PBEsol predicts that the Ru adatom on Ru/Si-terminated Pnma Ru2Si(100) (without reconstruction, thermodynamically most stable termination) (remark: the same calculation in r2SCAN missed its lab check on pure metals' adatoms; this ideal face wouldn't be stable in equilibrium) has a migration barrier (along [010]) of 1.60 eV, an activation energy of diffusion, formation plus migration (along [010], stoichiometric crystal at 300 °C) of 2.22 eV, a migration barrier (across [010]) of 1.86 eV and an activation energy of diffusion, formation plus migration (across [010], stoichiometric crystal at 300 °C) of 2.47 eV. r²SCAN predicts that migration of the Ag_Ni–V_Ni pair in orthorhombic nickel monosilicide (space group Pnma) (path: the lowest for long-range travel) (remark: not checked against measurements) has a migration barrier of 2.63 eV.